At the ωB97M-V//r2SCAN+rVV10 level, the reaction PH3(g) → PH2* + H* (dissociative adsorption; PH2 goes to the Ga atom and H to the As atom) at two bonded surface atoms (bare Ga and bare As) on adsorbate-free GaAs(111)A in its (2×2) phase (1.66 nm² supercell) (remark: not checked against measurements) shows an E_ads of the unreacted molecule (negative = bound) of -0.47 eV and a reaction energy relative to the separated reactants of -0.28 eV.

At the LAK with a full core hole on r2SCAN geometries level, the O atom (of those within 4 Å) whose 1s level changes most at an O vacancy (charge +2) in amorphous InGaZnO4 of low density (5.24 g/cm³) (remark: such values missed their lab check; a learned potential made the glass; some sites aren't minima in HSE06; most sites include a lasting rearrangement of the glass) shows a max E_centroid across 35 sites for O K-edge XAS (528–548 eV, 1 eV broadening, calibrated on the measured ZnO peak) of 538.99 eV, a dispersion (1 s.d.) of oxygen K-edge X-ray absorption centroids across 35 sites of 0.28 eV, an O K-edge XAS centroid (528–548 eV, 1 eV broadening, calibrated to the measured ZnO peak), averaged over the 3 sites bonded to 1 Ga and 2 Zn of 538.51 eV, an O K-edge XAS centroid (528–548 eV, 1 eV broadening, calibrated to the measured ZnO peak), averaged over the 3 sites bonded to 2 In and 1 Ga of 538.24 eV, a normalized first moment of the O K-edge absorption spectrum over 528–548 eV (1 eV broadening, calibrated to the measured ZnO peak, 3-site average for O bound to 2 In, 1 Ga and 1 Zn) of 538.32 eV and an O K-edge XAS centroid (528–548 eV, 1 eV broadening, calibrated to the measured ZnO peak), averaged over the 4 sites bonded to 2 In and 1 Zn of 538.21 eV.